Calculated properties

Crystal & Symmetry & Functional & Result \\
\hline
trigonal Lu2PbAt2 & P-3m1 & r²SCAN+rVV10 & me* (DOS) 1.2 m0; conduction-band effective DOS at 300 K 3.1e+19 cm⁻³; energy of the next conduction band above the lowest one 1.71 eV; hole eff. mass 0.64 m0; DOS effective mass m*_DOS (holes) 1.4 m0; Nv at 300 K 4e+19 cm⁻³ \\
monoclinic HgNiGe2O6 & C2/c & r²SCAN+U & mean Hg Bader volume 17.8 Å³; mean Ni Bader volume 9.1 Å³; mean Ge Bader volume 7.8 Å³; mean O Bader volume 13.3 Å³ \\